Calculated properties

[HSEsol] GaIn2Pd3Rh3Zn3 (No. 35) (remark: doubtful: the cell and its end members may not have kept one structure): alloy formation enthalpy from the P4mm parent compounds RhPdZnGa and RhPdZnIn = 17.48 meV per atom